Relaxed structures from a DFT study of interstitial O near the interface of HfO2/SiO2 on Si(110)

They can include metastable forms and reference structures, such as a clean host or a free molecule. Learned potentials proposed many of the starting structures, and made any amorphous part.

A periodic cell (H8Hf68O261Si244, charge -2), relaxed in HSE06:
581
Lattice="10.8885 11.549 0 -10.8885 11.549 0 -0.6497 0.8591 35.8661" pbc="T T T"
Si 2.405 5.856 0.188
Si 2.401 17.402 0.193
Si -2.867 5.997 0.297
Si 1.177 7.907 0.328
Si -4.177 7.972 0.274
Si 6.717 7.969 0.275
Si -8.341 9.859 0.26
Si 2.549 9.858 0.26
Si -2.984 10.035 0.345
Si 7.908 10.034 0.345
Si -2.866 17.541 0.303
Si 1.176 19.455 0.334
Si -4.124 15.506 0.366
Si 6.766 15.508 0.364
Si 1.116 3.941 0.548
Si -4.387 11.926 0.528
Si 6.504 11.925 0.529
Si -2.778 13.593 0.53
Si 8.11 13.595 0.528
Si -8.295 13.684 0.478
Si 2.592 13.68 0.479
Si -9.652 11.773 0.569
Si 1.236 11.769 0.571
Si 1.115 15.487 0.553
Si 3.929 5.959 2.092
Si 3.929 17.508 2.093
Si -5.583 7.903 2.193
Si 5.31 7.901 2.193
Si -7 9.795 2.231
Si 3.893 9.792 2.229
Si -1.551 5.975 2.283
Si -0.168 7.914 2.281
Si -1.559 9.85 2.271
Si -5.535 15.612 2.28
Si 5.353 15.611 2.281
Si -1.549 17.523 2.289
Si -0.168 19.462 2.292
Si -1.559 21.4 2.274
Si -1.447 2.096 2.426
Si 5.184 11.749 2.403
Si -5.707 11.751 2.403
Si -1.449 13.641 2.43
Si -6.956 13.723 2.386
Si 3.933 13.721 2.386
Si -0.12 0.167 2.457
Si -0.19 4.054 2.45
Si -0.12 11.714 2.46
Si -0.192 15.599 2.456
Si 2.599 5.983 4.125
Si 2.589 17.53 4.119
Si -2.881 5.991 4.217
Si -4.27 7.888 4.167
Si 1.19 7.883 4.197
Si 6.616 7.887 4.173
Si -8.322 9.791 4.202
Si -2.894 9.804 4.212
Si 2.571 9.784 4.201
Si 7.993 9.802 4.213
Si -4.249 11.729 4.243
Si 6.643 11.73 4.242
Si -4.231 15.615 4.233
Si 6.66 15.616 4.231
Si -2.883 17.539 4.217
Si 1.189 19.436 4.214
Si 1.208 4.09 4.309
Si -9.641 11.732 4.31
Si 1.251 11.723 4.313
Si -8.348 13.706 4.274
Si -2.905 13.663 4.264
Si 2.542 13.699 4.275
Si 7.986 13.665 4.261
Si 1.207 15.631 4.314
Si -1.528 5.982 6.142
Si 3.902 5.973 6.122
Si -5.609 7.886 6.1
Si -0.141 7.884 6.133
Si 5.28 7.877 6.107
Si -6.953 9.809 6.126
Si -1.527 9.799 6.141
Si 3.937 9.801 6.13
Si -5.617 11.75 6.143
Si 5.277 11.737 6.142
Si -5.604 15.613 6.138
Si 5.283 15.604 6.136
Si -1.532 17.529 6.145
Si 3.914 17.521 6.095
Si -0.153 19.436 6.15
Si -1.531 21.355 6.144
Si -1.517 2.131 6.176
Si -0.157 4.068 6.224
Si -0.164 11.73 6.167
Si 10.718 11.738 6.16
Si -6.958 13.688 6.161
Si -1.519 13.664 6.178
Si 3.934 13.676 6.161
Si -0.171 15.607 6.222
Si -2.898 5.978 8.05
Si -4.278 7.884 8.029
Si 1.247 7.876 8.025
Si 6.594 7.88 8.05
Si -9.661 11.746 8.024
Si 1.228 11.727 8.038
Si -2.912 17.524 8.039
Si 1.221 4.067 8.139
Si 2.63 5.958 8.139
Si -8.311 9.821 8.057
Si -2.923 9.813 8.052
Si 2.584 9.808 8.066
Si 7.968 9.794 8.058
Si 6.635 11.746 8.052
Si -4.264 11.752 8.055
Si -8.321 13.686 8.079
Si -2.887 13.673 8.099
Si 2.567 13.668 8.076
Si 7.996 13.672 8.095
Si -4.254 15.586 8.063
Si 1.205 15.589 8.14
Si 6.636 15.596 8.06
Si 2.571 17.504 8.06
Si 1.228 19.447 8.056
Si -1.467 5.999 9.908
Si 5.195 7.808 9.943
Si -5.653 7.879 9.944
Si -0.148 7.933 9.891
Si -0.182 11.713 9.884
Si -1.481 17.536 9.897
Si -0.193 23.278 9.859
Si -1.491 2.121 9.999
Si -6.98 9.825 10.015
Si -1.554 9.814 9.959
Si 3.926 9.8 10.022
Si 5.261 11.735 9.952
Si -5.634 11.763 9.965
Si -6.99 13.706 10.019
Si -1.48 13.651 10.006
Si 3.887 13.671 10.024
Si -5.615 15.63 9.974
Si 5.299 15.564 10.001
Si 3.91 17.471 10.021
Si -0.146 19.456 9.956
Si -1.533 21.363 9.96
Si -0.163 4.063 10.057
Si -0.169 15.61 10.069
Si 3.79 5.91 10.231
Si 6.685 7.875 11.743
Si -9.761 11.733 11.74
Si -4.036 15.544 11.744
Si -2.792 6.002 11.803
Si -4.189 7.871 11.757
Si 1.178 7.967 11.789
Si -4.219 11.742 11.824
Si 1.113 11.731 11.791
Si 6.662 11.758 11.82
Si 6.864 15.576 11.784
Si -2.825 17.535 11.774
Si -8.387 9.832 11.94
Si -2.853 9.803 11.935
Si 8.023 9.812 11.91
Si 2.522 9.857 11.943
Si -8.52 13.72 11.851
Si 2.359 13.712 11.858
Si 1.233 19.404 11.865
Si -2.78 13.583 11.964
Si 8.094 13.595 11.959
Si 2.539 17.481 11.977
Si 0.971 4.019 12.132
Si 1.028 15.614 12.124
Si 2.166 6.021 12.599
Si -5.47 15.618 13.504
Si 5.384 15.643 13.515
Si -5.741 11.965 13.571
Si 5.147 11.951 13.577
Si -7.034 13.895 13.591
Si 3.853 13.88 13.587
Si -5.512 8.002 13.656
Si 5.394 7.985 13.661
Si -6.809 9.909 13.703
Si 4.085 9.89 13.741
Si -0.191 11.553 13.713
Si -0.152 23.266 13.671
Si -1.673 6.002 13.848
Si -1.374 9.477 13.794
Si -1.624 17.514 13.77
Si 4.075 17.544 13.784
Si -0.109 19.312 13.761
Si -1.406 21.237 13.809
Si 4.135 5.97 13.862
Si 0.133 7.556 13.867
O 1.259 6.287 14.021
Si -1.698 1.89 14.098
Si -0.528 3.971 14.136
Si -1.644 13.383 14.089
Si -0.465 15.508 14.132
O -9.685 11.884 14.659
O 1.134 11.598 14.752
H -5.015 12.152 14.829
H 5.899 12.209 14.807
H -2.769 6.143 14.851
O 6.378 8.338 14.936
H -2.606 17.73 14.87
O -4.575 8.352 14.961
O -7.525 14.338 15.139
O 3.308 14.318 15.12
O -5.13 15.387 15.157
O 5.641 15.503 15.188
O 0.792 19.328 15.176
O 0.691 8.327 15.255
O -2.145 9.296 15.271
O -7.089 9.695 15.329
O 3.511 17.014 15.278
O -2.14 20.926 15.265
O 3.762 5.477 15.431
O 3.891 9.712 15.386
O -2.646 13.02 15.384
O 8.222 12.992 15.396
O 0.158 4.118 15.669
O 0.202 15.777 15.656
Si 4.117 15.574 15.826
Si -3.613 9.217 15.915
Si 7.274 9.236 15.913
Si -6.621 15.527 15.861
O -4.021 10.777 16.145
O 6.822 10.781 16.144
Si -9.654 11.534 16.217
Si 1.232 11.587 16.343
O 0.414 21.697 16.344
Si 0.89 20.167 16.537
Si -3.266 12.141 16.611
Si 7.602 12.126 16.626
Si 0.864 8.811 16.735
Si -7.479 9.891 16.857
Si 3.459 9.969 16.893
O 0.362 10.351 16.932
O -8.214 11.335 16.912
O 2.737 11.422 16.906
O 0.626 12.928 16.933
O -10.398 12.671 17.029
Si -0.181 4.446 17.186
O 2.403 8.789 17.25
Si -0.168 16.071 17.183
O 2.381 20.214 17.168
O -3.715 8.47 17.341
O 7.198 8.49 17.336
O -1.518 16.961 17.347
O -1.517 5.356 17.367
O 4.057 15.474 17.424
O -4.354 12.967 17.517
O 6.535 12.971 17.54
O -6.68 15.361 17.455
O -2.085 11.712 17.641
O 8.772 11.652 17.653
O -0.089 19.602 17.668
O -0.013 7.972 17.768
O 1.013 5.19 18.002
O 1.024 16.83 17.982
O -0.511 3.131 18.07
O -6.396 9.891 18.063
O 4.539 9.968 18.113
O -0.506 14.77 18.085
Si 0.468 1.913 18.405
Si 0.492 13.556 18.388
O -3.855 17.451 18.647
Si -2.253 5.743 18.722
O -3.843 5.879 18.678
Si -2.266 17.324 18.705
O -8.956 13.852 19.002
O 1.933 13.946 19.034
Si -4.355 13.355 19.091
Si 6.519 13.36 19.114
O -1.916 7.316 19.188
Hf -4.021 7.952 19.166
O -1.921 18.895 19.166
Hf -4.051 19.505 19.154
Si -0.422 19.567 19.219
Si -0.405 7.958 19.304
O -3.594 14.736 19.329
Hf -7.226 15.243 19.321
Hf 3.657 15.289 19.334
O 7.304 14.725 19.362
Hf -1.709 11.131 19.454
Hf 9.116 11.144 19.496
Si 1.221 5.473 19.598
Si -6.657 9.491 19.627
Si 4.218 9.503 19.647
O -0.054 12.566 19.589
Si 1.237 17.116 19.58
O -0.099 1.001 19.658
O -6.106 7.917 19.677
O 4.757 7.923 19.654
O 2.809 5.53 19.801
O -3.132 9.639 19.847
O -5.857 13.583 19.768
O 5.012 13.619 19.759
O 2.824 17.132 19.808
O 7.702 9.637 19.882
O -3.574 12.185 19.95
O -0.489 9.406 20.021
O 7.262 12.175 19.988
O 0.587 18.563 19.969
O -0.526 20.995 19.975
O -1.886 4.98 20.105
O 0.546 6.892 20.052
O -8.136 9.807 20.142
O 2.732 9.823 20.135
O -1.915 16.561 20.089
O 0.577 4.29 20.495
O 0.557 15.973 20.489
O -5.884 16.339 20.497
O 5.016 16.35 20.523
Hf -3.893 4.569 20.735
O -5.617 10.161 20.662
Hf -3.91 16.113 20.71
O 5.223 10.121 20.754
O -4.185 6.736 21.029
O -4.212 18.285 21.011
Hf -9.276 13.023 21.066
Hf 1.626 13.034 21.061
O -7.873 14.484 21.124
O 3.011 14.521 21.14
Hf 4.479 6.652 21.398
Hf 4.505 18.212 21.423
Hf -3.947 10.788 21.546
O -1.822 11.309 21.504
O 9.031 11.282 21.544
Hf 6.908 10.761 21.598
O -7.72 12.029 21.804
O 3.183 12.049 21.79
Hf -0.788 4.626 21.929
Hf -0.807 16.287 21.927
O 3.078 7.973 22.016
O -10.169 11.202 21.998
O 0.733 11.222 21.987
Hf -6.284 13.636 21.96
Hf 4.598 13.666 21.969
O 3.103 19.531 22.042
O -1.334 7.489 22.131
Hf -8.406 10.005 22.142
Hf 2.485 10.013 22.136
O -4.501 14.617 22.055
O 6.396 14.624 22.078
O -1.355 18.965 22.105
Hf -0.89 9.464 22.241
Hf -0.907 20.966 22.228
O -2.798 5.042 22.527
O -2.847 16.587 22.524
O -3.1 9.241 22.58
O -5.219 11.991 22.616
O 5.663 12.019 22.631
O -3.094 20.752 22.594
O -1.453 2.859 22.714
O -1.425 14.489 22.701
O 1.006 2.163 22.823
O 3.39 5.587 22.781
Hf -3.143 7.143 22.809
O 1.023 13.718 22.818
O 3.407 17.145 22.802
Hf -3.182 18.674 22.81
O 0.941 20.328 22.934
O 0.508 5.552 22.983
O 0.953 8.806 22.958
O 0.533 17.119 23.007
O -5.275 7.408 23.116
O 5.587 7.402 23.102
Hf 10.142 12.411 23.236
Hf -0.752 12.464 23.222
Hf 1.771 6.986 23.434
Hf 1.794 18.54 23.459
O -7.133 14.442 23.712
Hf -3.307 14.492 23.735
O 3.76 14.452 23.725
O -7.1 10.026 23.762
O 3.777 10.028 23.761
Hf 7.575 14.435 23.764
O -1.1 10.538 23.897
O 8.235 12.505 23.907
O -2.656 12.573 23.85
O -1.093 22.026 23.893
O -4.919 16.245 24.453
O 5.975 16.232 24.464
Hf -6.886 16.384 24.51
Hf 4.012 16.391 24.531
Hf -6.01 8.5 24.624
Hf 4.861 8.493 24.617
O 6.27 10.125 24.627
Hf -5.911 11.682 24.568
Hf 4.955 11.678 24.569
O -4.606 10.126 24.651
Hf -8.973 13.84 24.727
Hf 1.907 13.86 24.728
O -2.566 6.721 24.758
O 3.314 7.117 24.826
O -4.834 13.428 24.796
O 6.053 13.413 24.816
O -2.564 18.268 24.754
O 3.335 18.673 24.852
O -10.679 12.683 25.006
O 0.186 12.733 25.005
O 2.085 4.273 25.259
O -7.749 12.326 25.256
O 3.119 12.336 25.251
O 2.087 15.837 25.27
O 0.679 6.797 25.358
Hf -2.615 10.534 25.408
Hf 8.271 10.546 25.403
O 0.69 18.365 25.373
O -2.945 15.083 25.648
O -2.945 3.514 25.657
Hf -3.747 5.446 26.015
O -5.025 7.088 26.011
O -1.207 9.194 25.973
Hf -3.753 17.002 26.015
O -5.035 18.645 25.999
O -1.222 20.745 25.999
Hf -1.096 7.321 26.114
Hf -1.098 18.874 26.119
O -2 12.029 26.458
O 8.91 12.015 26.477
O 3.892 5.413 26.643
O -6.386 9.234 26.601
O 4.484 9.23 26.591
O -5.633 11.809 26.634
O 5.223 11.805 26.632
Hf -4.443 13.898 26.736
O 3.893 16.964 26.66
Hf 1.756 5.674 26.788
Hf 6.434 13.897 26.753
Hf 1.752 17.232 26.805
O -9.282 13.602 26.881
O 1.598 13.611 26.884
Hf -10.977 12.072 27.049
Hf -0.103 12.088 27.037
O -3.518 9.861 27.092
O 7.345 9.883 27.078
O -6.478 14.113 27.206
O 4.404 14.116 27.218
O -2.305 6.128 27.327
O -2.313 17.689 27.331
O -9.149 10.835 27.377
O 1.724 10.845 27.367
Hf -7.632 12.353 27.407
Hf 3.239 12.357 27.407
O -4.66 15.825 27.411
O 6.23 15.823 27.42
Hf -6.435 7.343 27.462
Hf 4.444 7.339 27.456
O 0.147 4.685 27.57
O 2.43 7.542 27.601
O 0.142 16.236 27.574
O 2.44 19.094 27.614
Hf -5.173 10.212 27.915
Hf 5.691 10.213 27.908
O -0.145 7.435 27.983
O -0.135 18.976 27.988
Hf 1.109 9.046 28.265
Hf 1.117 20.591 28.277
Hf -6.488 15.738 28.423
Hf 4.395 15.745 28.431
O -0.419 1.768 28.475
O 2.461 4.559 28.464
O -0.502 10.469 28.476
O 6.835 13.145 28.504
O -4.05 13.181 28.506
O -0.433 13.323 28.468
O 2.454 16.11 28.477
O -0.49 22.011 28.49
Hf 1.041 3.054 28.696
Hf 1.033 14.605 28.701
O -5.551 8.511 28.94
O 5.327 8.508 28.93
Hf -1.118 5.683 28.98
O -6.599 11.443 29.013
O 4.273 11.442 29.012
Hf -1.125 17.233 28.983
O -5.992 17.618 29.026
O 4.898 17.621 29.034
O -8.255 13.387 29.263
O 2.622 13.388 29.268
O -2.632 4.63 29.73
O -2.839 11.299 29.68
O 8.065 11.291 29.701
O -2.637 16.178 29.733
Si -1.369 10.658 29.842
Si -1.352 22.205 29.859
Si -3.574 12.713 29.962
Si 7.315 12.699 29.968
O 0.193 4.346 30.131
O 1.74 8.963 30.067
O 0.187 15.898 30.135
O 1.748 20.51 30.078
O 4.678 14.849 30.325
O -6.21 14.851 30.322
O -1.644 9.192 30.362
O -1.616 20.741 30.386
O -1.163 6.755 30.641
Hf -5.531 7.233 30.639
Hf 5.357 7.233 30.63
Hf -6.786 12.695 30.59
Hf 4.098 12.694 30.589
O -2.553 13.751 30.631
O 8.327 13.75 30.626
O -1.171 18.299 30.647
O -0.46 11.508 30.865
O -4.861 12.467 30.897
O 6.024 12.456 30.896
O -0.439 23.06 30.872
O -3.667 7.583 31.023
O -3.67 19.148 31.01
Si -2.718 3.749 31.071
Si -2.718 15.299 31.075
Si -2.105 7.919 31.212
Si -2.106 19.468 31.219
O -6.898 8.4 31.388
O 3.984 8.398 31.373
Si 2.392 8.492 31.49
Si 2.398 20.041 31.501
O 0.432 2.329 31.65
O 0.423 13.876 31.643
Si 0.053 3.909 31.704
Si 0.049 15.457 31.707
Si -5.697 15.602 31.721
Si 5.192 15.6 31.723
O 4.841 17.149 31.705
O -6.043 17.151 31.701
O 1.788 7.051 31.908
O -4.101 15.454 31.881
O 6.789 15.457 31.879
O 1.796 18.598 31.916
O -1.498 4.089 32.105
O -7.587 11.779 32.126
O 3.297 11.782 32.125
Si -11.098 12.46 32.141
Si -0.221 12.457 32.132
O -1.501 15.641 32.11
O 1.105 4.672 32.656
O 1.993 9.524 32.65
O 1.104 16.217 32.658
O 1.993 21.073 32.66
O -1.909 8.328 32.762
O -6.462 14.667 32.823
O 4.429 14.663 32.825
O -1.923 19.863 32.774
O -1.602 12.661 32.937
O 9.292 12.661 32.937
Si -8.599 11.033 33.145
Si 2.283 11.032 33.14
O -10.012 11.802 33.115
O 0.868 11.796 33.103
Si 1.285 6.207 33.181
Si 1.287 17.751 33.186
O -0.189 6.622 33.658
O -0.185 18.171 33.662
Si -1.31 7.679 34.093
Si -1.312 19.219 34.101
O 2.267 6.424 34.468
Si -1.921 12.696 34.516
Si 8.969 12.699 34.514
Si -6.524 14.615 34.456
Si 4.364 14.613 34.458
O 2.268 17.966 34.475
O -8.137 10.933 34.704
O 2.744 10.934 34.698
O -2.467 6.892 34.894
H -5.721 8.798 34.944
H 5.174 8.794 34.943
O -2.713 11.331 34.9
O 8.18 11.332 34.901
O -2.732 14.038 34.935
O 8.154 14.04 34.931
O -8.065 14.621 34.937
O 2.823 14.619 34.938
O -2.461 18.423 34.904
O -0.617 8.83 34.989
O -5.84 13.247 35
O 5.048 13.245 35.002
O -5.758 15.962 34.953
O 5.127 15.96 34.955
O -0.625 20.373 35.001
O -0.501 1.246 35.235
O -0.5 12.786 35.235
H -0.469 4.627 35.269
H -0.472 16.175 35.276
